Computed values

Zn substituting for Al (Zn(Al)) in α-Al₂O₃ [R3̄c] (charge state -1) was studied in PBEsol, where its Zn-O bond length (3 nearest O atoms) equals 1.94 Å, its Zn–O stretching force constant for the 3 nearest O neighbors equals 7.7 eV/Å², its Zn–O distance (4th to 6th nearest O atoms) equals 2.19 Å and its k_stretch(Zn–O) for the 4th–6th nearest O equals 1.0 eV/Å².